DFT results

According to PBE, neutral Sᵢ in CuLi₂S₂ [Pmm2] (30 atoms per supercell, pure elements as reference) has a defect formation enthalpy ΔHf of 0.56 eV.

At the PBEsol level, a neutral Ga vacancy (site 2 of 4) in Ga4Al2P5Sb [P1] (24-atom cell, from the pure elements) shows a defect formation enthalpy ΔHf of 3.64 eV.